Sc<sub>3</sub>MgO in No. 194 was studied in r2SCAN meta-GGA, where its −ΔE for reaction with Mg(s) equals 0.03 eV per Mg atom and its relative mass increase Δm/m<sub>0</sub> for the first Mg uptake step equals 83.2 %.